Calculated properties

r2SCAN-D4//ωB97X-D3(BJ) predicts that the homogeneous gas-phase protolytic reaction between Ga(C2H5)(NH2)2 and NH3 producing Ga(NH2)3 and C2H6 (remark: the same calculation in ωB97M-V missed its lab check on activation energies) has a ΔH‡(298 K) relative to separated reactants on the singlet surface of 87.5 kJ mol⁻¹.
PBE0-D3(BJ)//ωB97X-D3(BJ) predicts that the ligand redistribution GeCl(CH3)3(g) + Al(CH3)3(g) → Ge(CH3)4(g) + Al(CH3)2Cl(g) (remark: not checked against measurements) has a ΔH‡(298 K) relative to separated reactants on the singlet surface of 57.5 kJ mol⁻¹.